Formula & System & Functional & Remark & Result \\
\hline
a-InGaZnO (In:Ga:Zn = 2:1:2) & Ga atom (neighbours O at 1.79, 1.85 and 1.96 Å; nearest metal Zn at 2.88 Å; 1.83 Å from the defect) with the most spin in its sphere at an O vacancy with one H 3.8 Å away (charge 0; as H on metal; the missing O was bonded to 2 In and 1 Zn; the metals nearest to the vacant site are Zn at 1.6 Å, Ga at 1.8 Å, Zn at 2.2 Å, Zn at 3.1 Å and In at 3.1 Å) & r2SCAN & a learned potential made the glass; this form is never the stable one in HSE06 & integrated s spin density within the atom's PAW sphere 0.076 electrons; p spin population ρ$_{p}$ inside the atom's PAW sphere 0.089 electrons; d component of the site-projected spin magnetisation (PAW sphere) 0.015 electrons \\
Co(CH₂CHCH₂)(CO)₃ + (CH₃)₂NNH₂ → Co(CH₃N(CH₃)NH)(CO)₃ + CH₃CHCH₂ (protonolysis, gas phase) & - & ωB97X-D3(BJ) & - & length of the newly formed Co–N bond in the first product 1.92 Å; BO_Mayer(Co–N) of the new bond in product 1 1.29; first product's Hirshfeld charge on cobalt -0.03 e; distance between the newly bonded H and C atoms in the second product 1.10 Å; Mayer bond order between the newly bonded H and C atoms in the second product 0.96 \\